Relaxed structures from a DFT study of a vacancy of P next to interstitial H in GaP (F-43m)

They can include metastable forms, forms that only their symmetry keeps from distorting, and reference structures, such as a clean host or a free molecule. Many lattices were held, and may come from another functional. Learned potentials proposed many of the starting structures, and made any amorphous part.

A supercell with the defect (32 Ga, 1 H and 31 P atoms), relaxed in r2SCAN:
64
Lattice="0 0 10.9039 0 10.9039 0 -10.9039 0 0" pbc="T T T"
Ga -0.004 -0.001 0.021
Ga -8.21 2.711 0.017
Ga -2.721 2.887 0.012
Ga -0.233 5.408 0.052
P -4.118 6.824 1.317
P -6.811 9.514 1.349
P -9.503 1.302 1.391
P -4.035 1.41 1.361
P -6.822 4.072 1.357
P -9.617 6.737 1.359
P -1.37 9.521 1.358
H -0.823 3.508 1.891
Ga -2.666 5.394 2.478
Ga -2.704 0 2.724
Ga -5.45 2.716 2.721
Ga -8.202 5.413 2.723
Ga -5.459 8.164 2.718
Ga -0.004 8.158 2.724
Ga -8.151 10.86 2.734
Ga -10.83 2.628 2.795
P -4.017 4.083 3.998
P -1.369 6.733 4.009
P -6.8 1.342 4.092
P -1.334 1.306 4.125
P -9.507 4.04 4.122
P -6.823 6.791 4.068
P -9.537 9.51 4.093
P -4.085 9.527 4.068
Ga -2.71 2.713 5.42
Ga -5.431 5.433 5.4
Ga -0.004 5.414 5.425
Ga -8.181 8.146 5.449
Ga -2.728 8.14 5.404
Ga -5.441 10.885 5.449
Ga -8.156 2.697 5.474
Ga -10.896 10.862 5.477
P -9.54 1.343 6.831
P -4.087 1.368 6.801
P -6.814 4.086 6.816
P -1.37 4.073 6.808
P -9.564 6.791 6.806
P -4.105 6.809 6.782
P -6.825 9.529 6.805
P -1.377 9.515 6.818
Ga -2.749 5.456 8.14
Ga -2.733 0.024 8.186
Ga -5.466 2.713 8.165
Ga -0.008 2.716 8.181
Ga -8.231 5.433 8.195
Ga -5.469 8.17 8.162
Ga -0.009 8.164 8.17
Ga -8.183 10.885 8.188
P -6.829 1.367 9.544
P -4.123 4.117 9.509
P -6.85 6.809 9.525
P -1.412 6.827 9.512
P -9.564 9.528 9.544
P -4.109 9.556 9.522
P -1.369 1.413 9.599
P -9.631 4.082 9.611
Ga -5.445 0.024 10.898
Ga -5.492 5.458 10.883
Ga -8.226 8.142 10.901
Ga -2.757 8.197 10.877

A supercell with the defect (32 Ga, 1 H and 31 P atoms), relaxed in PBEsol:
64
Lattice="0 0 10.9039 0 10.9039 0 -10.9039 0 0" pbc="T T T"
Ga -5.422 5.441 0.014
Ga -2.646 2.549 0.079
Ga -0.352 5.516 0.351
P -9.513 1.313 1.324
P -4.071 6.838 1.341
P -4.117 1.313 1.402
H -1.364 2.868 1.363
P -6.815 4.09 1.363
P -9.56 6.838 1.384
P -6.815 9.524 1.363
P -1.364 9.525 1.363
Ga -2.375 5.516 2.374
Ga -0.08 2.549 2.646
Ga -8.141 0.005 2.741
Ga -5.41 2.775 2.736
Ga -8.208 5.441 2.711
Ga -5.454 8.15 2.73
Ga -2.744 10.845 2.744
Ga -10.864 8.224 2.766
P -3.918 4.174 3.917
P -9.641 4.048 3.989
P -1.402 1.313 4.117
P -6.792 1.398 4.085
P -6.824 6.784 4.085
P -1.342 6.838 4.07
P -4.113 9.51 4.112
P -9.506 9.576 4.124
Ga -8.203 2.736 5.427
Ga -2.737 2.775 5.409
Ga -5.386 5.43 5.385
Ga -0.015 5.441 5.422
Ga -10.889 0.005 5.489
Ga -5.457 0.011 5.456
Ga -2.731 8.15 5.453
Ga -8.167 8.158 5.463
P -9.544 1.399 6.838
P -4.086 1.398 6.791
P -6.815 4.105 6.815
P -1.363 4.09 6.815
P -9.545 6.784 6.806
P -4.085 6.784 6.823
P -6.815 9.541 6.815
P -1.363 9.523 6.814
Ga -2.742 0.005 8.14
Ga -8.174 0.011 8.173
Ga -5.428 2.736 8.202
Ga -10.894 2.775 8.22
Ga -8.245 5.43 8.244
Ga -2.712 5.441 8.207
Ga -10.9 8.15 8.176
Ga -5.463 8.158 8.166
P -1.324 1.312 9.512
P -6.839 1.398 9.544
P -6.807 6.784 9.545
P -9.518 9.51 9.517
P -4.124 9.576 9.505
P -3.99 4.048 9.64
P -1.384 6.838 9.559
P -9.713 4.174 9.712
Ga -5.49 0.005 10.888
Ga -8.221 2.775 10.893
Ga -8.176 8.15 10.899
Ga -2.767 8.223 10.863
Ga -10.886 10.845 10.885

A supercell with the defect (32 Ga, 1 H and 31 P atoms), relaxed in RPBE:
64
Lattice="0 0 10.9039 0 10.9039 0 -10.9039 0 0" pbc="T T T"
Ga -5.421 5.442 0.015
Ga -2.64 2.554 0.086
Ga -0.367 5.496 0.366
P -9.513 1.313 1.323
P -4.066 6.832 1.346
P -4.117 1.313 1.402
H -1.363 2.874 1.362
P -6.815 4.09 1.363
P -9.565 6.832 1.379
P -6.815 9.522 1.363
P -1.363 9.524 1.363
Ga -2.36 5.495 2.359
Ga -0.087 2.554 2.639
Ga -8.139 0.006 2.741
Ga -5.407 2.778 2.737
Ga -8.21 5.442 2.71
Ga -5.452 8.147 2.731
Ga -2.744 10.843 2.744
Ga -10.862 8.222 2.767
P -3.907 4.179 3.907
P -9.647 4.049 3.983
P -1.403 1.313 4.116
P -6.791 1.403 4.086
P -6.824 6.782 4.085
P -1.347 6.832 4.065
P -4.114 9.511 4.113
P -9.505 9.577 4.125
Ga -8.206 2.742 5.424
Ga -2.738 2.778 5.407
Ga -5.381 5.426 5.38
Ga -0.016 5.442 5.42
Ga -10.889 0.006 5.491
Ga -5.458 0.013 5.457
Ga -2.731 8.147 5.451
Ga -8.166 8.157 5.464
P -9.544 1.403 6.839
P -4.087 1.403 6.79
P -6.815 4.106 6.815
P -1.363 4.09 6.815
P -9.545 6.782 6.806
P -4.086 6.782 6.823
P -6.815 9.542 6.815
P -1.363 9.522 6.815
Ga -2.742 0.006 8.138
Ga -8.173 0.013 8.172
Ga -5.425 2.742 8.205
Ga -10.893 2.778 8.222
Ga -8.25 5.426 8.25
Ga -2.711 5.442 8.208
Ga -10.899 8.147 8.178
Ga -5.464 8.157 8.166
P -1.324 1.313 9.513
P -6.84 1.403 9.543
P -6.807 6.782 9.544
P -9.516 9.511 9.516
P -4.125 9.577 9.505
P -3.984 4.049 9.645
P -1.38 6.832 9.564
P -9.723 4.179 9.723
Ga -5.492 0.006 10.888
Ga -8.223 2.778 10.892
Ga -8.178 8.147 10.899
Ga -2.768 8.222 10.862
Ga -10.886 10.843 10.886
